Calculated properties

KIO2F2 (space group Pca21), (1 0 0) surface, film thickness 8.3 Å by PBEsol -> surface energy 0.22 J m-2
Rh2NiAl4 (space group R-3m), (0001) surface, film thickness 6.7 Å by SevenNet-l3i5 (machine-learned potential) -> surface energy 1.31 J m-2